Al(CH<sub>3</sub>)F* dissociation into AlF* and CH<sub>3</sub>* on Mo(321) by rev-vdW-DF2 (remark: this method missed its lab check) → forward activation barrier from the adsorbed reactant 0.05 eV